{"formula": "Sn4SiS4Se6", "sg": "P3m1", "xc": "PET-OMAD-S+D3(BJ) (machine-learned potential)", "C44 [GPa]": 15.49, "Poisson's ratio (Voigt–Reuss–Hill average)": 0.276}
{"formula": "Mg4VO5", "sg": "I4/m, tetragonal", "xc": "r²SCAN", "remark": "not the ground state; without LO-TO splitting", "highest Γ-point phonon frequency [cm⁻¹]": 560}
{"formula": "CrMn2Ni", "sg": "Fm-3m", "case": "+3.6% biaxial strain in the (001) plane", "xc": "LDA", "remark": "doubtful", "volume [Å³/atom]": 10.8}
{"formula": "ordered HgS0.25Se0.5Te0.25", "sg": "P-4m2, tetragonal", "xc": "Stillinger-Weber (force field)", "lowest ω_opt(Γ) (< 0 if imaginary) [cm⁻¹]": 41.34}
{"formula": "TaNb3Pt", "sg": "Cmmm, orthorhombic", "xc": "GGA-PBEsol", "formation enthalpy [eV per atom]": -0.22}
{"formula": "ordered ZnS0.25Se0.5Te0.25", "sg": "R3m, rhombohedral", "xc": "r²SCAN", "formation enthalpy [eV per atom]": -0.47}
{"formula": "Sb4SSe5", "sg": "C2/m", "xc": "HSE", "remark": "doubtful: it includes the strain energy of another functional's geometry", "formation enthalpy [eV per atom]": -0.18}
{"formula": "Li3Tl", "sg": "Fm-3m, cubic", "case": "P = 3 GPa", "xc": "HSE", "calculated bandgap energy [eV]": 0.00}